Simulation summary

compound; case; functional; remark; E_ads for reactive adsorption from the gas phase (negative if exothermic) [eV]
H2 adsorbed on bare Mo(110); coverage 0.89 per nm², reacted: split into 2 × H (on Mo), 1 H-H bond opened; rev-vdW-DF2; "the same calculation in r2SCAN+rVV10 missed its lab check; other products may be lower"; -1.22
H2S adsorbate on an unpassivated Si0.5Ge0.5(100) substrate, p(2×2) buckled-dimer reconstruction; coverage 0.82 per nm², reacted: split into SH (on Si) and H (on Ge), 1 S-H bond opened; r²SCAN+rVV10; "this method missed its lab check; one random arrangement of the alloy; other products may be lower"; -2.18
HCOOH on the Si(100)-(2×1):H surface, one H on every dimer atom; coverage 0.85 per nm², reacted: CH3O2 (with H from the surface, on Si); HSE06-D3//r²SCAN+rVV10; "not checked against measurements; other products may be lower"; -1.15
SiMe3(NHSiMe3) adsorbed on bare monoclinic ZrO2(-111); coverage 0.75 per nm², reacted: split into SiC3H9 (on O) and SiC3H10N (on Zr), 1 Si-N bond opened; ωB97M-V//r²SCAN+rVV10; "not checked against measurements; other products may be lower"; -2.34
SiCl4 adsorbed on bare GaAs(110); coverage 0.74 per nm², reacted: split into SiCl3 (on As) and Cl (on Ga), 1 Si-Cl bond opened; RPBE-D3//r²SCAN+rVV10; "the same calculation in r2SCAN+rVV10 missed its lab check; other products may be lower"; -1.15
ClF3 adsorbed on TiN(111), with a full layer of NH in the places of the next N; coverage 1.08 per nm², reacted: split into F2Cl (on Ti) and F (on Ti), 1 Cl-F bond opened; r²SCAN+rVV10; "not checked against measurements; an idealized termination"; -6.10
C2H2 adsorbed on amorphous Al2O3 with 7.2 OH per nm²; coverage 0.90 per nm², reacted: C2H3O (with OH from the surface, on Al); HSE06-D3//r²SCAN+rVV10; "not checked against measurements; one small patch, and a learned potential made the glass; the surface is metastable, as it has a lower form; other products may be lower"; -0.87
Hf(OtBu)4 adsorbed on hydroxylated anatase TiO2(001), with 4.7 terminal OH per nm²; coverage 0.39 per nm², reacted: HfC16H37O4 (with H from the surface, on O); RPBE-D3//r²SCAN+rVV10; "not checked against measurements; the real surface's reconstruction is left out; other products may be lower"; -1.62
distorted cubic TaN(100), bare, with adsorbed GaCl3; coverage 0.65 per nm², reacted: split into GaCl2 (on Ta) and Cl (on Ta), 1 Ga-Cl bond opened; r²SCAN+rVV10; "this method missed its lab check; the thin slab distorts; counts from the monomer, though the vapour can be largely dimers; the surface is metastable, as it has a lower form; other products may be lower"; -4.52
SiHMe3 adsorbed on amorphous Si3N4 with 4.3 NH2 and 4.3 NH per nm²; coverage 0.86 per nm², reacted: split into SiC3H9 (on N) and H (on Si), 1 Si-H bond opened; r²SCAN+rVV10; "not checked against measurements; one small patch, and a learned potential made the glass; the surface is metastable, as it has a lower form; other products may be lower"; -0.71
SiCl4 on an a-HfO2 surface with an OH density of 6.7 nm⁻²; coverage 0.84 per nm², reacted: split into SiCl3 (on O) and Cl (on Hf), 1 Si-Cl bond opened; ωB97M-V//r²SCAN+rVV10; "not checked against measurements; one small patch, and a learned potential made the glass; other products may be lower"; -2.13
SiMe3(OMe) adsorbed on W(110), with half a layer of O in threefold hollows (2×1); coverage 0.88 per nm², reacted: split into SiC3H9 (on O) and CH3O (on W), 1 Si-O bond opened; vdW-DF2; "not checked against measurements; other products may be lower"; -0.99